Calculated properties

formula, case, method, remark, result
"La2O3(0001) (hexagonal, hydroxylated, 10.0 OH/nm²)", "O atom (in CHO2; bonded to C, and to 2 La of the surface; accepting an H bond from O) of the adsorbed product of the step OH* + HCOOH → O2CH* + H2O, coverage 0.83 per nm²", r2SCAN ΔSCF on r2SCAN+rVV10 geometries, "its lab check passed, but had no case like this; one of several forms of this termination; the surface is metastable, as it has a lower form; the product may have lower forms; a little less sure, as it converged slowly", "E_B(O 1s) (adsorbate-free surface E_vac = 0, calibrated to one experimental line) 535.89 eV"
"the aqueous conversion of [TiO(C4H6O5)(H2O)4]²⁺ (octahedral, singlet, ligand bound by 1 carboxyl O, protonated at alcohol O and carboxyl O ×2) to [Ti(C4H5O5)(OH)(H2O)4]²⁺ (octahedral, singlet, ligand bound by 1 alcohol O, protonated at carboxyl O ×2)", "balanced by liquid water; ligand, in any protonation state: L-malate", ωB97M-V/SMD//B3LYP-D4 with 12 explicit outer waters and a learned potential's vibrations, not checked against measurements; unsure by about 10 kJ/mol, standard Gibbs energy change at 25 °C 6.0 kJ mol⁻¹
an extra Nb atom in hydrogenated amorphous silicon nitride (SiN:H) with 20% H, "charge +2, mean over cells' lowest sites", r2SCAN, this method missed its lab check; the glass is a bond-switching model, "d_min(Nb–X), X = any neighbouring atom 1.87 angstrom"
amorphous In-Ga-Zn oxide (In:Ga:Zn = 10:1:1), "O atom (bonded to 3 In; to 4 In without the defect; 3.85 Å from the defect) at an O vacancy with one H 2.3 Å away (charge -1; as H on metal; the missing O was bonded to 3 In; the metals nearest to the vacant site are In at 1.5 Å, In at 1.9 Å, In at 2.3 Å, In at 3.1 Å and In at 3.5 Å)", r2SCAN, "not checked against measurements; a learned potential made the glass; it may ionize in a larger cell; metals trap two of the electrons, and in HSE06 such forms are almost never as stable as charge +1; without the cell's charged background, about 0.2 eV higher per unit of positive charge; with the core hole its sign may differ", "O 1s binding energy shift in the initial-state approximation, relative to the O mean in the pristine film -0.35 eV; defect-induced initial-state shift in the O 1s binding energy of the same atom -0.04 eV"